{"formula": "In4PAsSb2", "sg": "C2", "xc": "revPBE0", "computed band gap [eV]": 0.91}
{"formula": "Al5Ga3PAs7", "sg": "R3m", "case": "at 1.5 GPa", "xc": "HSE06 hybrid DFT", "computed band gap [eV]": 1.94}
{"formula": "BaSiF6", "sg": "R-3", "xc": "SCAN", "computed band gap [eV]": 8.44}
{"formula": "Ca2Cs2PAs", "sg": "P4mm", "xc": "DFT (PBEsol)", "computed band gap [eV]": 1.59}
{"formula": "TaAg5", "sg": "P-62m", "xc": "HSE06 hybrid DFT", "computed band gap [eV]": 0.00}
{"formula": "Zr2La2O7 pyrochlore", "case": "-2% biaxial strain in the (001) plane", "xc": "HISS", "computed band gap [eV]": 6.38}
{"formula": "Co8WTa3", "sg": "R3m", "case": "spins ferromagnetic", "xc": "r2SCAN meta-GGA", "computed band gap [eV]": 0.00}
{"formula": "Hf3S2Se2Te2", "sg": "P3m1", "xc": "HSE06+D3(BJ)", "computed band gap [eV]": 0.00}